Calculated properties

Crystal; Space group; Case; Method; Remark; Result
polar orthorhombic (Pca21) HfO2 with Mg on 3.12% of the cation sites and Mo on 3.12% of the cation sites; -; zero stress, single Hf30MgMoO64 SQS, homogeneous polarization switching via Pbcm, O ions crossing the cation planes; LDA; "the same calculation in r2SCAN+rVV10 missed its lab check; real films switch at far lower fields"; "ideal coercive field from the steepest point of the switching energy profile, forward 19.2 MV/cm; intrinsic Ec from the steepest slope of the path (backward) 20.2 MV/cm"
the gas-phase dissociative ionization e⁻ + WO2H(OiPr) → WO2(OiPr)⁺ + H + 2 e⁻; -; -; CCSD(T)//ωB97X-D3(BJ); "not checked against measurements; some of this molecule's thresholds have a large triples correction"; thermochemical threshold at 0 K 11.92 eV
indium gallium oxide (amorphous, 3 In per 1 Ga); -; "O atom (bonded to 4 In; 3.53 Å from the defect) at an O vacancy (charge +2; the missing O was bonded to 2 In and 1 Ga; nearest metals Ga at 2.3 Å, In at 2.5 Å, In at 2.5 Å, Ga at 2.6 Å and In at 2.9 Å)"; LAK on r²SCAN geometries; "such values missed their lab check; a learned potential made the glass"; nuclear quadrupole coupling constant C_Q of ¹⁷O 2.93 MHz
Rh(111) (clean); -; "band of the skeletal bend at B bonded to two F and two Rh (mixed with the antisymmetric Rh-B stretch of B bonded to two F and two Rh; the lower in wavenumber of 2 such; one mode per cell) at the reacting site before the step F* + BF2* → BF3 (earlier: BF3 dissociates at its bond to F), lateral cell size 1.0 nm²"; r²SCAN+rVV10; such values missed their lab check in r2SCAN+rVV10; harm. freq. 320 cm-1
indium(III) phosphide (InP); F-43m; As_P at the P core of the 90° Shockley partial dislocation, Burgers vector 1/6⟨112⟩, line along ⟨110⟩, glide plane (111), core structure: glide set, with the double-period reconstruction, one defect per 16.7 Å of line; HSE06 on r²SCAN geometries; the same calculation in r2SCAN missed its lab check in Si; "defect–dislocation binding energy at EF = EV + 0.55 eV, positive for attraction 0.10 eV; defect–dislocation binding energy at EF = EV + 1.35 eV, positive for attraction 0.10 eV"
hydroxylated rutile-phase SnO2(110) bearing 4.7 terminal and 4.7 bridging OH groups per nm²; -; reaction O-H* + SnH4 → O-SnH3* + H2 (first ligand exchange), 1.29 nm² slab cell; r²SCAN+rVV10; sensitive to the slab's thickness; "zero-point energy correction to the activation energy from the adsorbed state -0.09 eV; zero-point energy correction to the transition-state energy relative to the separated reactants -0.05 eV; ZPE correction to the adsorption energy of the unreacted adsorbed state 0.04 eV; ZPE contribution to the overall reaction energy, with reactants and products both at infinite separation -0.16 eV"
ZB GaN containing 12.5% strontium and 12.5% zirconium (cation basis); -; fully relaxed, single Ga36Sr6Zr6N48 SQS; PBEsol; "not checked against measurements; sensitive to the k-mesh or electronic state"; energy relative to the wurtzite phase 38.2 meV per formula unit
zinc-blende ZnS; F-43m; Ti interstitial; HSE06; "a lower state may be missing; a charge may not be stable; a further charge may be stable; this method missed its lab check"; most positive thermodynamically stable charge state 4 e